Calculated properties

## Cl1 Tl1 (space group Pm-3m)
PBE0 results
isotropic shear modulus: 8.87 GPa
isotropic Young's modulus: 23.7 GPa
isotropic Poisson's ratio: 0.333
elastic constant C11: 42.6 GPa
elastic constant C12: 14.2 GPa
elastic constant C13: 14.2 GPa
experiment: shear modulus 9.3 GPa, Young's modulus 25 GPa, Poisson's ratio 0.324 (CsCl type, 298 K, Hill average from single-crystal constants, ultrasonic pulse), C11 40.1 GPa (single crystal), C12 15.3 GPa (single crystal)